First-principles data

| formula | functional | remark | result |
|---|---|---|---|
| monolayer GeS on Ru(0001) | r2SCAN+rVV10 with HSE06 band edges | the sheet didn't stay whole; this method failed a lab check: a barrier's change between two contacts, against spectra | Schottky barrier to the conduction band 0.79 eV; Schottky barrier to the valence band 1.609 eV |
| YIr2(110) grown on AlSb(110) | r2SCAN+rVV10 | - | d_min (film–substrate) 2.41 Å; interface dipole potential 0.18 eV |
| InGaAs2(001) [zincblende (100)]/CdSnAs2(100) interface, coincidence cell 4 | DFT-HSE06 | not checked against measurements | ΔE_v (InGaAs2 relative to CdSnAs2) -0.05 eV; ΔE_c (InGaAs2 relative to CdSnAs2) 0.35 eV |
| fcc Co(100) grown on Si3Ge(110) [diamond structure (100)] | r2SCAN+rVV10 | - | d_min (film–substrate) 2.32 Å; interface dipole potential -0.44 eV |
| Mo0.5W0.5Se2/SnS2 bilayer | r2SCAN+rVV10 with HSE06 band edges | this method failed a lab check: barrier for holes | ΔE_v (SnS2 relative to Mo0.5W0.5Se2) -1.906 eV |
| WSeS on Mo0.75W0.25Te2 | r2SCAN+rVV10 with HSE06 band edges | - | ΔE_c (WSeS relative to Mo0.75W0.25Te2) -0.271 eV |
| AlAs0.375Sb0.625/GaSb heterojunction grown on InAs(001) | HSE06+SOC | - | ΔE_c (GaSb relative to AlAs0.375Sb0.625) -0.156 eV; ΔE_v (AlAs0.375Sb0.625 relative to GaSb) -0.591 eV; calculated energy gap of AlAs0.375Sb0.625 1.357 eV; calculated energy gap of GaSb 0.610 eV |
| F-43m GaP(100) on I-42d AgAlSe2(101) | r2SCAN+rVV10 | - | work per unit area to separate the interface into two free surfaces 0.81 J/m^2; d_min (film–substrate) 2.31 Å; interface dipole potential -0.23 eV |